Calculations on a neutral vacancy on the H sublattice in tetragonal HfH2 (48-atom simulation cell, H-rich chemical potentials) with optB86b-vdW (remark: doubtful: it includes the strain energy of another functional's geometry) yield a defect formation energy of 0.66 eV.
Calculations on a neutral vacancy on the C sublattice in Zr3CN2 in P-3m1 (supercell size: 24 atoms, reference: pure elements) with PET-MAD-S 1.6 (machine-learned potential) yield a defect formation energy of 1.87 eV.
Calculations on neutral antisite Mg on the Sc sublattice in B2 MgSc in Pm-3m (32-atom simulation cell, Mg-rich chemical potentials) with DFT (r2SCAN) yield a defect formation energy of 0.05 eV.
Calculations on a neutral vacancy on the In sublattice (site 3 of 4) in In4GaAlN6 in P3m1 (supercell size: 36 atoms, reference: pure elements) with DFT (LDA) yield a defect formation energy of 6.69 eV.
Calculations on a neutral Nb vacancy (site 5 of 5) in Nb7MoN8 in Pmm2 (32-atom cell, from the pure elements) with PET-MAD-S 1.6 (machine-learned potential) yield a defect formation energy of 1.89 eV.
With rev-vdW-DF2, we obtain for a neutral vacancy on the Ge sublattice (site 1 of 2) in ordered Ge0.375Si0.625 in Amm2 (32-atom simulation cell, Ge-rich chemical potentials) (remark: doubtful: it includes the strain energy of another functional's geometry) a defect formation energy of 2.95 eV.
Calculations on a neutral S vacancy (next to 2 Nb and 1 Sn) in NbSnS4 in P2/m (24-atom cell, from the pure elements) with r2SCAN+D3(BJ)-ATM yield a defect formation energy of 1.52 eV.
With DFT-PBEsol, we obtain for a neutral Si vacancy (next to 5 Ge, 4 Mo and 1 W) in WMoGe2Si2 in P4mm (24-atom cell, from the pure elements) a defect formation energy of 2.40 eV.
Calculations on a neutral vacancy on the O sublattice (next to 5 Mg and 1 Zn) in ordered Mg0.8Zn0.2O in C2/m (supercell size: 30 atoms, reference: pure elements) with DFT (r2SCAN) yield a defect formation energy of 6.67 eV.
With MACE-MPA-0 (machine-learned potential), we obtain for a neutral Mg vacancy (site 1 of 2) in MgZn2O3 in P1 (24-atom cell, from the pure elements) a defect formation energy of 7.25 eV.
Calculations on neutral antisite Fe on the Nb sublattice in FeNbO4 in Cmmm (supercell size: 36 atoms, reference: pure elements) with DFT-PBE yield a defect formation energy of 5.68 eV.
With MACE-MPA-0 (machine-learned potential), we obtain for a neutral Mo vacancy in 2H-MoTe2 in P63/mmc (24-atom cell, Mo-rich) (remark: doubtful: it includes the strain energy of another functional's geometry) a defect formation energy of 2.08 eV.
With DFT-PBE, we obtain for a neutral H interstitial in AlSb in P1 (30-atom cell, Sb-rich) (remark: doubtful: it includes the strain energy of another functional's geometry) a defect formation energy of 0.31 eV.
With DFT-PBEsol, we obtain for a neutral vacancy on the H sublattice in a sheet of Si3H (32-atom simulation cell, H-rich chemical potentials) (remark: doubtful) a defect formation energy of 1.22 eV.
Calculations on a neutral Al vacancy (site 2 of 7) in Al7AsSb6 in R3m (42-atom cell, from the pure elements) with DFT (r2SCAN) yield a defect formation energy of 3.53 eV.
Calculations on a neutral Ga-on-P antisite in zinc-blende GaP in F-43m (32-atom cell, Ga-rich) with PET-OMat-S+D3(BJ) (machine-learned potential) yield a defect formation energy of 1.82 eV.
Calculations on neutral antisite Ir on the W sublattice in IrWO5 in Amm2 (supercell size: 28 atoms, reference: pure elements) with DFT-PBEsol (remark: doubtful: it includes the strain energy of another functional's geometry) yield a defect formation energy of 5.23 eV.
With AM05, we obtain for a neutral vacancy on the Ge sublattice in HfGeO4 in Cmmm (supercell size: 48 atoms, reference: pure elements) (remark: doubtful: it includes the strain energy of another functional's geometry) a defect formation energy of 10.60 eV.
With DFT-PBE, we obtain for a neutral vacancy on the C sublattice in Cs2PtC2 in P-3m1 (supercell size: 30 atoms, reference: pure elements) (remark: doubtful: it includes the strain energy of another functional's geometry) a defect formation energy of 4.07 eV.
Calculations on a neutral vacancy on the Pt sublattice (next to 12 Pt) in Pt7Au in Fm-3m (32-atom simulation cell, Au-rich chemical potentials) with DFT-PBEsol yield a defect formation energy of 1.49 eV.
Calculations on a neutral O vacancy (5-fold site) in BaPbO3 in Imma (30-atom cell, from the pure elements) with DFT-PBEsol yield a defect formation energy of 1.77 eV.
Calculations on neutral antisite Sb on the Ga sublattice in zinc-blende GaSb in F-43m (32-atom simulation cell, Sb-rich chemical potentials) with DFT-PBE (remark: doubtful) yield a defect formation energy of 1.13 eV.
Calculations on neutral antisite Mg on the Sn sublattice in ilmenite-type MgSnO3 in R-3 (supercell size: 40 atoms, reference: pure elements) with DFT-PBEsol (remark: doubtful) yield a defect formation energy of 2.50 eV.
Calculations on a neutral Cd vacancy in CdSnO3 in C2/m (30-atom cell, from the pure elements) with WC (remark: doubtful: it includes the strain energy of another functional's geometry) yield a defect formation energy of 5.31 eV.